{"formula": "amorphous SiO₂ film surface with an areal OH density of 4.1/nm²", "case": "Si(NCO)4 adsorbed on a full inhibitor layer of (dimethylamino)trimethylsilane (bound by SiMe3(NMe2) + H* → SiC3H9* + C2H7N; 2.8 per nm²), less one molecule per cell,, 1.45 nm² supercell", "xc": "transition-state theory on r2SCAN+rVV10", "remark": "not checked against measurements; one patch of a glass that a learned potential made; the slab has a lower form; with estimated vibrations", "activation energy of non-dissociative desorption at 250 °C (Arrhenius) [eV]": 0.81, "log10(A_des / s⁻¹) for molecular desorption at 250 °C": 17.8, "base-10 logarithm of the rate constant for desorption of the intact molecule in s⁻¹ at 150 °C": 8.2, "base-10 logarithm of the rate constant for desorption of the intact molecule in s⁻¹ at 250 °C": 10.0, "base-10 logarithm of the rate constant for desorption of the intact molecule in s⁻¹ at 350 °C": 11.3}
{"formula": "bare Cu(111) surface", "case": "tricarbonyl(trimethylenemethane)ruthenium adsorbed on a full inhibitor layer of p-toluidine (bound by toluidine → C7H8N* + ½ H2; 4.0 per nm²), 1.48 nm² supercell", "xc": "r2SCAN+rVV10", "remark": "not checked against measurements", "molecular adsorption energy (negative if bound) [eV]": -0.43}
{"formula": "bare Ru(0001) surface", "case": "reaction TiBr4 → TiBr3* + Br* at a full inhibitor layer of (dimethylamino)trimethylsilane (bound by SiMe3(NMe2) → SiC5H14N* + ½ H2; 1.9 per nm²), 1.57 nm² supercell", "xc": "r2SCAN+rVV10", "remark": "not checked against measurements; the inhibitors move aside, over an unknown barrier; the top may be a constrained point on the way into the layer", "E_TS − E(separated reactants) [eV]": -0.80, "increase in TS energy caused by the inhibitor, relative to the uninhibited surface, each at its best site [eV]": 3.54}
{"formula": "amorphous HfO₂ film surface with an areal OH density of 6.7/nm²", "case": "(cyclopentadienyl)tris(dimethylamido)zirconium adsorbed on a full inhibitor layer of aniline (bound by aniline + OH* → C6H6N* + H2O; 4.2 per nm²), less one molecule per cell,, 1.19 nm² supercell", "xc": "r2SCAN+rVV10", "remark": "not checked against measurements; one patch of a glass that a learned potential made", "molecular adsorption energy (negative if bound) [eV]": -0.82}
{"formula": "bare W(110) surface", "case": "tris(methylcyclopentadienyl)yttrium adsorbed on a full inhibitor layer of (dimethylamino)trimethylsilane (bound by SiMe3(NMe2) → SiC5H14N* + ½ H2; 2.0 per nm²), supercell area 1.48 nm², p_gas = 10 Pa", "xc": "transition-state theory on r2SCAN+rVV10", "remark": "not checked against measurements; with estimated vibrations", "log10 of the fractional coverage of physisorbed or chemisorbed intact molecules in equilibrium with the gas at 250 °C, not counting reactions": -6.6}
{"formula": "clean TiN(100) surface", "case": "reaction [C4H3S]* + Mo(CO)6 → [C4H3S]Mo(CO)5* + CO at a full inhibitor layer of thiophene (bound by thiophene → C4H3S* + ½ H2; 3.9 per nm²), 1.78 nm² supercell", "xc": "rev-vdW-DF2//r2SCAN+rVV10", "remark": "not checked against measurements; other bonds change too", "ΔE, separated reactants → adsorbed products [eV]": 0.88, "reaction energy from the separated reactants to the separated products [eV]": 0.69}